First-principles data

- reaction Ir(EtCp)(cod)* + O* → Ir(cyclo[CCH2CH2CHCHCH2CH2CH])(EtCp)* + OH* on Ir(111) precovered with 5.0 O per nm², 1.61 nm² cell, cod: 1,5-cyclooctadiene: RPBE//rev-vdW-DF2 (remark: a lower path, on which other bonds change too, may exist; only an estimate, as no saddle converged; the clean surface's cell may differ in width) transition-state destabilization relative to the clean surface, both energies referenced to the gas (positive = less stable) 0.44 eV
- GaN(10-10) + 12.2 Cl/nm² (adsorbed on the bare surface), reaction Cl(g) → Cl(surface), 0.99 nm² cell: HSE06//r2SCAN+rVV10 (remark: not checked against measurements; a rebuilt layer, which a real surface needn't reach) average reaction energy from zero to this coverage -2.53 eV